formula & symmetry & theory & formation energy per atom [eV per atom] \\
\hline
Ba2 Sr7 & No. 164 & GGA-PBEsol & 0.00 \\